First-principles data

Within binary-encounter-Bethe (BEB) theory on G0W0 levels//ωB97X-D3(BJ), gaseous Ru(OH) (name: hydroxoruthenium) (remark: not checked against measurements) is found to have a total electron-impact ionization cross section at 50 eV of 9.70 Å², a total electron-impact ionization cross section at 70 eV of 10.1 Å², a total electron-impact ionization cross section at 100 eV of 9.85 Å², a total electron-impact ionization cross section at 200 eV of 8.00 Å², a total electron-impact ionization cross section at 500 eV of 4.82 Å² and a total electron-impact ionization cross section at 1000 eV of 2.95 Å².
Within r2SCAN+rVV10, a Pca2_1 ZrO2 (001) slab in vacuum (3 cation layers) (polarization along the c axis, (1×2) surface cell, 1 O²⁻ added to the positive side and 1 removed from the negative side per 53 Å²) (remark: not checked against measurements; the bare film is only metastable; it may have no barrier to the lower form; only metastable) is found to have an energy change from the bare film (per pair of charges put on the faces, negative if favorable) of -1.973 eV and a change in ionisation energy from the bare film (from the bulk band edge, mean of both faces) of 0.56 eV.
Within r2SCAN ΔSCF, a hydroxyl's O at interstitial H (charge -1; with two electrons trapped on metals) in amorphous 1:1:2 indium-gallium-zinc oxide (remark: a learned potential made the glass; without the cell's charged background, about 0.2 eV higher per unit of positive charge; most sites may ionize in a larger cell; some sites aren't minima in HSE06; most sites include a lasting rearrangement of the glass; most sites are probably less stable than at charge +1) is found to have a core-level O 1s binding-energy shift (relative to its element's mean in the defect-free film, mean over the 12 sites where it's bonded to 1 In and 2 Zn) of 0.93 eV and a core-level O 1s binding-energy shift (relative to its element's mean in the defect-free film, mean over the 4 sites where it's bonded to 3 Zn) of 0.88 eV.
Chromium substituting for tin in rutile SnO2 (P42/mnm) (charge -1, spin 3/2, about D2h symmetry, nucleus: O with 3 Sn at 2.06 to 2.07 Å, 4.27 Å from the atom with the most spin, mean of 8 alike) was studied in r2SCAN on HSE06 geometries, where its quadrupole coupling eQVzz/h of ¹⁷O equals 6.35 MHz and its net spin on the atom (in its Voronoi cell) equals 0.001 electrons.
The band of the rock of CH2 bonded to C and N (mixed with the torsion of OH bonded to Si; C-C stretch of CH2 bonded to two C; the 2nd highest in wavenumber of 4 such; one mode per cell) at the reacting site after the step O-H* + SiMe3(NC4H8) → O-SiMe2(NC4H8)* + CH4 on α-cristobalite SiO2(101) surface with 4.9 single silanol groups per nm² (slab model with a cell area of 1.6 nm²) was studied in r2SCAN+rVV10 (remark: not checked against measurements; the product may have lower forms), where its infrared intensity (per cell, field normal to the surface) equals 0.1 km/mol.
A Zn atom (bonded to 4 O; 3.95 Å from the defect) at an O vacancy (charge +2; the missing O was bonded to 1 In, 1 Ga and 2 Zn; nearest metals Zn at 2.1 Å, Zn at 2.3 Å, In at 2.4 Å, Ga at 2.4 Å and Zn at 3.3 Å) in amorphous 2:1:3 indium-gallium-zinc oxide was studied in LAK on r2SCAN geometries (remark: such values missed their lab check; a learned potential made the glass), where its quadrupole coupling C_Q of ⁶⁷Zn equals 21.8 MHz.
a single Ta adatom at an A step (with a square microfacet) of Pt(111) was studied in transition-state theory on PBEsol (remark: the same calculation in r2SCAN+rVV10 missed its lab check on barriers; the adatom is metastable, as it's lower once it enters or rearranges the surface), where its rate per path of hopping on the terrace (25 °C) equals 1.3e+10 s⁻¹, its rate per path of hopping on the terrace (100 °C) equals 4e+10 s⁻¹ and its rate per path of hopping on the terrace (250 °C) equals 1.4e+11 s⁻¹.
gaseous CoCp(CO)(OH2) (name: aqua(carbonyl)(cyclopentadienyl)cobalt) was studied in G0W0@ωB97X-D3(BJ)//ωB97X-D3(BJ) (remark: not checked against measurements; a ground state's spin is unsure), where its binding energy of occupied level 1 (counted from the highest, with levels of like energy grouped) equals 6.8 eV, its binding energy of occupied level 2 (counted from the highest, with levels of like energy grouped) equals 7.0 eV, its binding energy of occupied level 3 (counted from the highest, with levels of like energy grouped) equals 7.2 eV, its binding energy of occupied level 4 (counted from the highest, with levels of like energy grouped) equals 7.4 eV, its binding energy of occupied level 5 (counted from the highest, with levels of like energy grouped) equals 7.9 eV and its binding energy of occupied level 6 (counted from the highest, with levels of like energy grouped) equals 8.1 eV.